Computed values

Crystal, Case, Functional, Remark, Result
wurtzite Zn0.67Mg0.33O with Be on 16.7% of the cation sites, "stress-free, one quasi-random Zn24Mg16Be8O48 cell, single domain", r2SCAN+rVV10, this method missed its lab check, "piezoelectric strain coefficient d33 13.3 pm/V; piezoelectric strain coefficient d31 -6.1 pm/V; piezoelectric strain coefficient d15 -8.5 pm/V; d33,f (clamped film, along c) 6.86 pm/V"
"HfO2:(Sc,P) in the polar Pca2₁ phase, on 9.38% and 9.38% of cation sites respectively", "stress-free, one quasi-random Hf26Sc3P3O64 cell, single domain, axis 1 the long one and 3 along the polarization as counted from fluorite", DFT (LDA), not checked against measurements; functionals disagree widely, "piezoelectric strain coefficient d33 1.0 pm/V; d33,f (clamped film, along c) -0.92 pm/V"
wurtzite-structure GaN with 4.17% of its cation sites occupied by Dy, "stress-free, one quasi-random Ga46Dy2N48 cell, single domain", r2SCAN+rVV10, this method missed its lab check, "piezoelectric strain coefficient d33 3.4 pm/V; piezoelectric strain coefficient d31 -1.7 pm/V; piezoelectric strain coefficient d15 -3.6 pm/V; d33,f (clamped film, along c) 2.39 pm/V"
polar orthorhombic (Pca21) HfO2 with Er on 12.5% of the cation sites and compensating vacancies on 3.12% of the O sites, "stress-free, one quasi-random Hf28Er4O62 cell, single domain, axis 1 the long one and 3 along the polarization as counted from fluorite", DFT (r2SCAN), not checked against measurements, "piezoelectric strain coefficient d33 -0.7 pm/V; piezoelectric strain coefficient d31 -0.1 pm/V; piezoelectric strain coefficient d32 -2.5 pm/V; piezoelectric strain coefficient d15 1.7 pm/V; piezoelectric strain coefficient d24 8.0 pm/V; d33,f (clamped film, along c) -1.56 pm/V"
Tb-doped polar orthorhombic Hf0.5Zr0.5O2 (Pca2₁) with Tb on 12.5% of cation sites and charge-compensating vacancies on 3.12% of O sites, "stress-free, one quasi-random Hf14Zr14Tb4O62 cell, single domain, axis 1 the long one and 3 along the polarization as counted from fluorite", DFT (LDA), not checked against measurements; functionals disagree widely, "piezoelectric strain coefficient d33 -2.1 pm/V; d33,f (clamped film, along c) -2.14 pm/V"
wurtzite AlN with Be on 12.5% of the cation sites and Hf on 12.5% of the cation sites, "stress-free, one quasi-random Al36Be6Hf6N48 cell, single domain", DFT-PBEsol, the same calculation in r2SCAN+rVV10 missed its lab check, "piezoelectric strain coefficient d33 15.5 pm/V; piezoelectric strain coefficient d31 -5.9 pm/V; piezoelectric strain coefficient d15 -2.3 pm/V; d33,f (clamped film, along c) 9.79 pm/V"
"ZrO2:(Y,Nb) in the polar Pca2₁ phase, on 12.5% and 12.5% of cation sites respectively", "stress-free, one quasi-random Zr24Y4Nb4O64 cell, single domain, axis 1 the long one and 3 along the polarization as counted from fluorite", hybrid DFT (HSE06), not checked against measurements, "piezoelectric strain coefficient d33 -3.6 pm/V; piezoelectric strain coefficient d31 -15.0 pm/V; piezoelectric strain coefficient d32 -3.4 pm/V; piezoelectric strain coefficient d15 -8.5 pm/V; piezoelectric strain coefficient d24 8.9 pm/V; d33,f (clamped film, along c) -6.54 pm/V"
"Hf0.5Zr0.5O2 in the polar orthorhombic phase (space group Pca2_1, No. 29) with uncompensated V_O on 6.25% of O sites", "stress-free, one quasi-random Hf16Zr16O60 cell, single domain, axis 1 the long one and 3 along the polarization as counted from fluorite", DFT-PBEsol, not checked against measurements, "piezoelectric strain coefficient d33 -6.2 pm/V; piezoelectric strain coefficient d31 -0.6 pm/V; piezoelectric strain coefficient d32 -1.9 pm/V; piezoelectric strain coefficient d15 -2.1 pm/V; piezoelectric strain coefficient d24 8.4 pm/V; d33,f (clamped film, along c) -7.18 pm/V"
hexagonal wurtzite Zn0.67Mg0.33O having Li on 8.33% of its cation sites and compensating vacancies on 4.17% of its O sites, "stress-free, one quasi-random Zn28Mg16Li4O46 cell, single domain", DFT (LDA), the same calculation in r2SCAN+rVV10 missed its lab check, "piezoelectric strain coefficient d33 17.2 pm/V; piezoelectric strain coefficient d31 -7.7 pm/V; piezoelectric strain coefficient d15 -12.0 pm/V; d33,f (clamped film, along c) 8.54 pm/V"
"wz-GaN:Li,Hf with 2.08% Li and 4.17% Hf as percentages of all cation sites", "stress-free, one quasi-random Ga45Hf2LiN48 cell, single domain", DFT (r2SCAN), the same calculation in r2SCAN+rVV10 missed its lab check, "piezoelectric strain coefficient d33 3.2 pm/V; piezoelectric strain coefficient d31 -1.6 pm/V; piezoelectric strain coefficient d15 -3.0 pm/V; d33,f (clamped film, along c) 2.37 pm/V"
"wz-GaN:Be,Ti with 8.33% Be and 8.33% Ti as percentages of all cation sites", "stress-free, one quasi-random Ga40Be4Ti4N48 cell, single domain", r2SCAN+rVV10, this method missed its lab check, "piezoelectric strain coefficient d33 2.9 pm/V; piezoelectric strain coefficient d31 -1.4 pm/V; piezoelectric strain coefficient d15 -2.4 pm/V; d33,f (clamped film, along c) 2.12 pm/V"
"defective WZ Ga0.75Sc0.25N ([V_cation] = 2.08% of cation sites, [V_N] = 2.08% of N sites, mutually compensating)", "stress-free, one quasi-random Ga35Sc12N47 cell, single domain", r2SCAN+rVV10, this method missed its lab check, "piezoelectric strain coefficient d33 8.1 pm/V; piezoelectric strain coefficient d31 -3.1 pm/V; piezoelectric strain coefficient d15 -3.6 pm/V; d33,f (clamped film, along c) 5.53 pm/V"